Computed values

With r2SCAN+rVV10, we obtain for the band of the Si-O stretch of OH bonded to Hf and Si (mixed with the bend of OH bonded to Si; motion of the slab's own bonds; one mode per cell) at the reacting site after the step O-HfCl3* + Me2NNH2 → O-HfCl2(NHNMe2)* + HCl (earlier: HfCl4 binds at O-H and loses Cl as HCl) on alpha-cristobalite SiO2 (101) surface carrying 4.9 × 10¹⁴ single silanols/cm² (in-plane cell area of 1.6 nm²) (remark: such values missed their lab check in r2SCAN+rVV10; the product may have lower forms) a harm. freq. of 851 cm^-1.
With HSE06 ΔSCF on r2SCAN+rVV10 geometries, we obtain for an N atom (bonded to 2 C and Si) of intact adsorbed SiMe2(NMe2)2 on bare monoclinic-phase HfO2 (001) substrate (adsorbed at a surface density of 0.95 × 10¹⁴ per cm²) (remark: not checked against measurements; the surface is metastable, as it has a lower form; a bond of the surface opens) a nitrogen 1s core-level shift (CLS) vs. the N atom with 2 C and one Si as nearest neighbours in the free SiMe2(NMe2)2 molecule of 0.45 eV.
Calculations on a F–Zr defect pair (F_{O}–Zr_{La}) in A-La2O3 (ground-state configuration in each charge state) with hybrid DFT (HSE06) (remark: the supercell may bias an open shell's anisotropy; not checked against measurements) yield a ΔEf (q = +1, EF = E_VBM) at a hydrostatic volume change ΔV/V0 = -1.5% of -18 meV, a ΔEf (q = +1, EF = E_VBM) at a hydrostatic volume change ΔV/V0 = +1.5% of 0 meV, a change in defect formation energy at -2% biaxial strain in the (001) plane for charge state +1, with the Fermi level at the VBM of -51 meV, a strain-induced shift in formation energy for the lowest-energy defect orientation, uniaxial stress along [100], -1% strain, q = +1, EF = E_VBM of -5 meV and a strain-induced shift in formation energy for the lowest-energy defect orientation, uniaxial stress along [100], +1% strain, q = +1, EF = E_VBM of -24 meV.
Calculations on SiHI3 adsorbed on Si/Ti-terminated C54-TiSi2(131) (axes a < b < c) with r2SCAN+rVV10//rev-vdW-DF2 (remark: the same calculation in rev-vdW-DF2 missed its lab check; some starts fell apart, so it may be short-lived) yield an energy of adsorption (negative = exothermic) of -2.83 eV.
With DFT (r2SCAN), we obtain for Zn on Al's site next to a vacancy of Al in wurtzite AlN (P63mc) (net spin 3 μB at charge -1 and 2 μB at charge -2) (remark: the spin is unsure; the pair isn't bound at some charges; such energies were too low in their lab check) a vertical optical emission energy, conduction band to defect, charge -1 before capture of 2.58 eV, an E_abs for electron photoemission to the conduction band from q = -2 (vertical) of 3.61 eV, a vertical transition energy for radiative hole capture, initial charge state -2 of 1.30 eV and a vertical optical ionization energy, hole to the valence band, initial charge state -1 of 2.33 eV.
Calculations on CuI (F-43m) (under uniaxial tension along [110], all other stress components relaxed) with DFT (r2SCAN) (remark: past the first instability in r2SCAN; on a coarse k-mesh that may miss the band edges) yield a bandgap at the r2SCAN peak stress of 1.56 eV.
Calculations on diffusion of the pair of substitutional Ta and a vacancy on Si sites along the (112)[1-10] symmetric tilt grain boundary in C11b WSi2 with RPBE (remark: not checked against measurements; may depend on the cell's width) yield a barrier height for diffusive migration along [1-10] of 3.07 eV, a lowest-direction migration energy relative to bulk of 1.75 eV and a migration barrier in the easiest direction minus the bulk's, plus the segregation energy of -0.81 eV.
With r2SCAN ΔSCF, we obtain for an In atom (with a share of the trapped electrons; neighbours O at 2.12, 2.19, 2.23 and 2.30 Å; nearest metal In at 2.84 Å; 4.78 Å from the defect) at an O vacancy holding one H (charge -1; as H on metal; the missing O was bonded to 4 In; nearest metals In at 2.0 Å, In at 2.2 Å, In at 2.3 Å, In at 2.6 Å and Zn at 3.5 Å) in amorphous indium-zinc oxide (2:1 In:Zn) (remark: not checked against measurements; a learned potential made the glass; it may ionize in a larger cell; metals trap two of the electrons, and in HSE06 such forms are almost never as stable as charge +1; without the cell's charged background, about 0.2 eV higher per unit of positive charge) an In 3d chemical shift in binding energy, referenced to the average of all In sites in the defect-free film of -0.30 eV.